1. potassium chromate (K$_{2}$CrO$_{4}$) (space group #62): r2SCAN shifted to the HSE06 gap static index of refraction (electronic only) 1.83, ε$_{∞}$ 3.35, refractive index n (λ = 589 nm) 1.89, long-wavelength refractive-index anisotropy 0.020, birefringence value (Δn) at λ = 589 nm 0.022, constringence 21; vs experiment: refractive index 1.722 (tarapacaite, α, orthorhombic, single crystal, at 589 nm)
2. Cs$_{2}$O$_{7}$Tl$_{4}$ (space group #162): r2SCAN shifted to the HSE06 gap static index of refraction (electronic only) 2.35, ε$_{∞}$ 5.54, refractive index n (λ = 589 nm) 2.48, long-wavelength refractive-index anisotropy 0.034, birefringence value (Δn) at λ = 589 nm 0.142, direct-transition absorption onset at α = 1 × 10⁴ cm⁻¹ 1.36 eV